Q: What does DFT (r2SCAN) give for MnFeGe (space group P6<sub>3</sub>/mmc) (pressure: 6 GPa)?
A: The magnetic moment per atom is 1.9 μ_B/atom.

Q: What does PET-OMAD-S+D3(BJ) (machine-learned potential) give for Na<sub>2</sub>InScSe<sub>4</sub> (space group I-4) (remark: doubtful: it relaxed to a cell whose proportions differ from the given one's by over 8%)?
A: The enthalpy of formation is -1.0 eV per atom.

Q: What does DFT (PBEsol) give for Mg3Zn3S5Se (space group P1)?
A: The hole effective mass (harmonic mean over directions) is 0.511 mₑ.

Task: estimate the DFT (PBEsol) result for MgMn<sub>2</sub>GeO<sub>6</sub> (space group R3) (in the unit cell of MgMn<sub>2</sub>SnO<sub>6</sub>) (remark: doubtful: the gap is so narrow that the bands may be inverted).
Answer: conduction-band effective mass 1.57 mₑ

Q: What does PBEsol+SOC give for NpAlGa (space group P6/mmm)?
A: The magnetic moment per atom is 1.0 μ_B/atom.

Q: What does DFT (PBEsol) give for CaMgAg<sub>2</sub>Au<sub>3</sub> (space group C2)?
A: The V/N is 19 Å3/atom.

Q: What does DFT (r2SCAN) give for NaFeF<sub>6</sub> (space group R-3)?
A: The magnetic moment per atom is 0.4 μ_B/atom.

Q: What does DFT (r2SCAN) give for Ni2MnFe (space group Pmm2) (remark: doubtful: it includes the strain energy of another functional's geometry)?
A: The enthalpy of formation is 0.0 eV per atom.

Task: estimate the r2SCAN+rVV10 result for V<sub>4</sub>GaGe (space group P4/mmm).
Answer: density of states N(E) averaged over approximately E<sub>F</sub> ± 0.2 eV 0.711 states/eV per atom

Task: estimate the rVV10 result for COTe (space group R3m) (uniaxial [11-20] strain of +1%) (remark: doubtful).
Answer: hole effective mass (harmonic mean over directions) 1.412 mₑ

Task: estimate the PET-OMAD-S (machine-learned potential) result for In5PAs3Sb (space group Imm2) (remark: without LO-TO splitting).
Answer: highest optical phonon frequency at Γ 290 cm-1

Task: estimate the rVV10 result for C24H16N2 (space group P21/c) (remark: doubtful: the cell isn't fully relaxed).
Answer: conduction-band effective mass 3.69 mₑ

Task: estimate the DFT (r2SCAN) result for Sc2In2Al3N7 (space group Cm).
Answer: V/N 11 Å3/atom

Task: estimate the DFT (r2SCAN) result for K<sub>2</sub>TaNbO<sub>6</sub> (space group Cm) (uniaxial [001] strain of -1%).
Answer: V/N 13 Å3/atom

Task: estimate the HSE06+D3 result for C<sub>10</sub>H<sub>8</sub>N<sub>2</sub>S<sub>2</sub> (space group P2<sub>1</sub>/c) (pressure: 1.5 GPa).
Answer: cell length a 8.077 angstrom, b lattice parameter 6.347 angstrom, cell parameter along the c axis 9.220 angstrom, crystal density 1.681 g/cm^3, mean nearest-neighbor separation 1.235 angstrom and shortest S nearest-neighbour distance 1.716 angstrom

Q: What does LAK give for MgAl<sub>2</sub>GeO<sub>6</sub> (space group R3) (remark: doubtful: it includes the strain energy of another functional's geometry)?
A: The enthalpy of formation is -2.9 eV per atom.

Task: estimate the DFT (PBEsol) result for Ca2PdAu3In2 (space group P3m1).
Answer: V/N 21 Å3/atom

Task: estimate the LDA (VWN) result for TiRhCu<sub>2</sub> (space group I4/mmm).
Answer: density of states N(E) averaged over approximately E<sub>F</sub> ± 0.2 eV 0.414 states/eV per atom and avg. Fermi velocity v<sub>F</sub> 3.827 10⁵ m/s

Q: What does DFT (r2SCAN) give for Nb<sub>2</sub>Os<sub>3</sub>Sn<sub>2</sub> (space group R3m)?
A: The V/N is 18 Å3/atom.

Q: What does r2SCAN+rVV10 give for CTe<sub>2</sub> (space group P-3m1)?
A: The density of states N(E) averaged over approximately E<sub>F</sub> ± 0.2 eV is 0.597 states/eV per atom, the avg. Fermi velocity v<sub>F</sub> is 7.059 10⁵ m/s and the energy per atom referenced to the Pa-3 structure is 238.4 meV/atom.

Task: estimate the SevenNet-l3i5 (machine-learned potential) result for YRh<sub>2</sub>P<sub>2</sub> (space group P4/nmm).
Answer: B<sub>0</sub> 159 GPa

Q: What does rev-vdW-DF2 give for CoI<sub>3</sub> (space group C2/m)?
A: The B<sub>0</sub> is 21 GPa.

Q: What does MACE-MPA-0 (machine-learned potential) give for HgI (space group F-43m) (pressure: 0.5 GPa) (remark: doubtful: it includes the strain energy of another functional's geometry)?
A: The enthalpy difference with respect to the I4/mmm structure is 251.6 meV/atom.

Task: estimate the hybrid DFT (HSE06) result for In<sub>6</sub>AlP<sub>5</sub>Sb<sub>2</sub> (space group R3m) (+2.4% biaxial strain in (0001), no Poisson relaxation).
Answer: theoretical band-gap energy 0.0 eV

Task: estimate the WC result for Ba<sub>6</sub>ScPbO<sub>2</sub> (space group P4/mmm) (P4/mmm ordered phase, 33% dissimilar pairs).
Answer: theoretical band-gap energy 0.0 eV

Task: estimate the hybrid DFT (HSE06) result for HgMg<sub>2</sub>S<sub>2</sub>Te (space group P3m1).
Answer: theoretical minimum vertical band gap 0.388 eV

Task: estimate the SCAN result for TiNiCo<sub>2</sub> (space group P4/mmm) (pressure: 5 GPa) (remark: doubtful).
Answer: density of states N(E) averaged over approximately E<sub>F</sub> ± 0.2 eV 0.384 states/eV per atom, avg. Fermi velocity v<sub>F</sub> 3.828 10⁵ m/s, spin polarization near E<sub>F</sub> -85.29 % and highest spin magnetic moment among all atomic sites 1.345 μB

Q: What does RPA@PBEsol give for RuRhPtAl (space group F-43m) (remark: doubtful: it includes the strain energy of another functional's geometry)?
A: The enthalpy of formation is -0.2 eV per atom.

Q: What does rVV10 give for W<sub>2</sub>VSe<sub>4</sub>Te<sub>2</sub> (space group P3m1)?
A: The magnetic moment per atom is 0.1 μ_B/atom.

Q: What does SevenNet-0 (machine-learned potential) give for Cu3POSe3 (space group Cm)?
A: The lowest ω<sub>opt</sub>(Γ) (< 0 if imaginary) is 41.28 cm-1.

Task: estimate the hybrid DFT (HSE06) result for SrPbGe<sub>2</sub>O<sub>6</sub> (space group Fm-3m).
Answer: V/N 11 Å3/atom

Q: What does MVS give for PdAl<sub>2</sub>Br<sub>4</sub>Cl<sub>2</sub> (space group I4/mmm) (in the unit cell of PdTl<sub>2</sub>Br<sub>4</sub>Cl<sub>2</sub>)?
A: The density of states N(E) averaged over approximately E<sub>F</sub> ± 0.2 eV is 0.251 states/eV per atom.